{"compound": "rhombohedral InB4P4Sb", "space_group": "R3m", "method": "LAK", "electronic DOS in a window of about ±0.2 eV centered on the Fermi energy [states/eV per atom]": 0.146}